r2SCAN+rVV10 predicts that a free-standing (101) film of 12 cation layers cut from polar orthorhombic (Pca21) Hf0.5Zr0.5O2 (polar axis c, Hf and Zr in alternate planes, with 1 × (OH⁻ added on the positive face and H⁺ added on the negative face) per 37 Å² cell) (remark: not checked against measurements; the bare film is only metastable) has a H₂O adsorption energy per pair of charges placed on the faces, relative to the clean slab (negative if exothermic) of -3.942 eV.
r2SCAN+rVV10 predicts that a free-standing (011)-oriented film of polar orthorhombic HfO₂ (Pmn21, 5 cation layers thick) (indexed on a 3.4 × 5.1 × 3.8 Å cell, with 1 HF taken up on each face per 43 Å² cell, faces named by its polarization as cut) (remark: not checked against measurements; the film left that phase as it relaxed, and what it became depends on the search; rough, as the bare film leaves this phase) has an average adsorption energy E_ads per HF molecule, referenced to the clean slab (negative if favourable) of -2.304 eV.